Computed values

When Ru3 Y2 Zn1 [R-3m, No. 166] is calculated with r2SCAN meta-GGA, the reflectance at 450 nm is 58 %, the reflectance at 550 nm is 60 %, the reflectance at 633 nm is 63 % and the reflectance at 650 nm is 64 %.